First-principles data

In the lab, unstrained AlIr (Pm-3m) shows a density of 13.709 g/cm³ (X-ray).
Q: What does r2SCAN give for B2 AlIr (+0.75% biaxial strain in the (110) plane)?
A: The calculated density is 13.45 g/cm^3, the nearest-neighbor distance averaged over all atoms is 2.588 angstrom, the shortest Al–neighbor distance in the first coordination shell is 2.588 angstrom, the longest Al–X distance (X = first-shell neighbor) is 2.611 angstrom and the lattice strain Δd/d_0 of the (110) planes is -0.587 %.